Computed values

When AlBN$_{2}$ (#115) is calculated with GGA-PBEsol, the average volume per atom is 8.1 Å3/atom. When ordered Hf$_{0.5}$Zr$_{0.5}$VN$_{2}$ (#123) is calculated with MACE-MPA-0 (machine-learned potential), the E$_{f}$ is -1.35 eV atom⁻¹.